First-principles data

formula & system & method & remark & result \\
\hline
non-crystalline Ga-Zn oxide of metal composition Ga:Zn = 5:1 & Ga atom (bonded to 5 O at 1.82 to 2.04 Å), quenched, defect-free, sample ID 3 & r2SCAN & such values missed their lab check; a learned potential made the glass & nuclear quadrupole coupling constant C_Q of ⁷¹Ga -15.7 MHz; asymmetry parameter of the nuclear quadrupole interaction 0.54 \\
amorphous 1:4:1 indium-gallium-zinc oxide & Ga atom (bonded to 4 O at 1.81 to 1.85 Å), quenched, defect-free, sample ID 6 & HSE06 on r²SCAN geometries & such values missed their lab check; a learned potential made the glass & nuclear quadrupole coupling constant C_Q of ⁷¹Ga 21.1 MHz \\
non-crystalline In-Ga oxide of metal composition In:Ga = 1:5 & Ga atom (bonded to 5 O; 3.76 Å from the defect) at an O vacancy (charge +2; the missing O was bonded to 3 Ga; nearest metals Ga at 2.2 Å, Ga at 2.3 Å, Ga at 2.3 Å, Ga at 3.4 Å and In at 3.4 Å) & HSE06 on r²SCAN geometries & such values missed their lab check; a learned potential made the glass; the sign means little, as η is near 1 & nuclear quadrupole coupling constant C_Q of ⁷¹Ga -15.9 MHz \\
amorphous Ga-Zn oxide (Ga:Zn = 2:1) & Ga atom (neighbours O at 1.95, 1.95, 1.96 and 1.99 Å; H at 1.69 Å; nearest metal Ga at 2.67 Å; 1.69 Å from the defect) at an O vacancy with one H 2.0 Å away (charge -1; as H on metal; the missing O was bonded to 2 Ga and 2 Zn; the metals nearest to the vacant site are Ga at 1.5 Å, Zn at 1.6 Å, Ga at 2.0 Å, Zn at 2.7 Å and Zn at 2.8 Å) & LAK on r²SCAN geometries & such values missed their lab check; a learned potential made the glass; metals trap two of the electrons & nuclear quadrupole coupling constant C_Q of ⁷¹Ga 17.7 MHz; asymmetry parameter of the nuclear quadrupole interaction 0.46 \\
amorphous Ga2O3 & Ga atom (bonded to 4 O; 3.20 Å from the defect) at an O vacancy (charge +2; the missing O was bonded to 3 Ga; nearest metals Ga at 1.9 Å, Ga at 2.2 Å, Ga at 2.9 Å, Ga at 3.0 Å and Ga at 3.2 Å) & HSE06 on r²SCAN geometries & such values missed their lab check; a learned potential made the glass; includes a lasting rearrangement of the glass & nuclear quadrupole coupling constant C_Q of ⁷¹Ga 21.2 MHz \\
non-crystalline In-Ga oxide of metal composition In:Ga = 1:2 & Ga atom (with a share of the trapped electrons; neighbours O at 1.85, 1.88 and 1.88 Å; nearest metal In at 2.54 Å; 2.83 Å from the defect) at an O vacancy holding one H (charge -1; as H on metal; the missing O was bonded to 3 In and 1 Ga; nearest metals Ga at 1.8 Å, In at 2.2 Å, In at 2.4 Å, In at 2.7 Å and Ga at 2.8 Å) & r2SCAN & such values missed their lab check; a learned potential made the glass; metals trap two of the electrons, and in HSE06 such forms are almost never as stable as charge +1; includes a lasting rearrangement of the glass & nuclear quadrupole coupling constant C_Q of ⁷¹Ga -13.3 MHz; asymmetry parameter of the nuclear quadrupole interaction 0.71 \\
amorphous 2:3:1 indium-gallium-zinc oxide & Ga atom (bonded to 4 O; 3.68 Å from the defect) at an O vacancy with one H 3.0 Å away (charge -1; as H on metal; the missing O was bonded to 2 Ga and 1 Zn; the metals nearest to the vacant site are Zn at 1.8 Å, In at 2.0 Å, In at 2.5 Å, Ga at 3.3 Å and Ga at 3.5 Å) & r2SCAN & such values missed their lab check; a learned potential made the glass; metals trap two of the electrons, and in HSE06 such forms are almost never as stable as charge +1; includes a lasting rearrangement of the glass & nuclear quadrupole coupling constant C_Q of ⁷¹Ga -16.4 MHz; asymmetry parameter of the nuclear quadrupole interaction 0.31 \\
amorphous 1:3:6 indium-gallium-zinc oxide & Ga atom (bonded to 4 O; 3.59 Å from the defect) at interstitial H (charge -1; as H on metal; nearest metals Zn at 1.7 Å, Ga at 1.9 Å, Zn at 2.1 Å, Ga at 2.4 Å and Zn at 2.9 Å) & LAK on r²SCAN geometries & such values missed their lab check; a learned potential made the glass; usually not the lowest form at this charge & nuclear quadrupole coupling constant C_Q of ⁷¹Ga -9.1 MHz \\
non-crystalline Ga-Zn oxide of metal composition Ga:Zn = 1:2 & Ga atom (bonded to 4 O at 1.81 to 1.90 Å), quenched, defect-free, sample ID 4 & HSE06 on r²SCAN geometries & such values missed their lab check; a learned potential made the glass & nuclear quadrupole coupling constant C_Q of ⁷¹Ga 20.1 MHz \\